DFT results

With ωB97M-V//ωB97X-D3(BJ), we obtain for the gas-phase oxygen transfer Ir(CH2CHCH2)(CO)2 + N2O → IrO(CH2CHCH2)(CO)2 + N2 (remark: this method missed its lab check on transition metals' reaction enthalpies) a reaction enthalpy at 298 K of -45.3 kJ/mol, a Gibbs energy of reaction at 100 °C and 1 bar of -51.2 kJ/mol, a Gibbs energy of reaction at 200 °C and 1 bar of -52.6 kJ/mol, a Gibbs energy of reaction at 300 °C and 1 bar of -54.0 kJ/mol and a Gibbs energy of reaction at 400 °C and 1 bar of -55.4 kJ/mol. With r²SCAN, we obtain for an O atom (bonded to 3 In and 1 Zn; 3.44 Å from the defect) at an O vacancy holding two H (charge +2; as one H on metal and a hydroxyl; the missing O was bonded to 3 In; nearest metals In at 2.1 Å, In at 2.1 Å, In at 2.2 Å, In at 3.0 Å and In at 3.5 Å) in amorphous indium gallium zinc oxide with an atomic ratio of In:Ga:Zn = 4:1:1 (remark: such values missed their lab check; a learned potential made the glass; the structure isn't a minimum in HSE06) a quadrupole coupling C_Q of ¹⁷O of -3.08 MHz and a field-gradient asymmetry η of 0.82. Calculations on an extra antimony atom in sp² amorphous BN (charge state q = +2, electron chemical potential at midgap, average over the cells' most stable sites) with HSE06 on r2SCAN geometries (remark: not checked against measurements; the glass is a bond-switching model; the glass settled further in some cells) yield a solution energy (against a free Sb atom) of 0.00 eV. Calculations on [Al(C6H15NO3)(H2O)5]³⁺ dissolved in water (octahedral, singlet, ligand bound by 1 alcohol O, protonated at alcohol O ×2 and amine N; ligand, in any protonation state: triethanolamine) with ωB97M-V/SMD//B3LYP-D4 with no outer waters yield a Wiberg bond order from Al to the ligand's alcohol O of 0.56, a lowest Wiberg bond order from Al to water of 0.34 and a highest Wiberg bond order from Al to water of 0.39.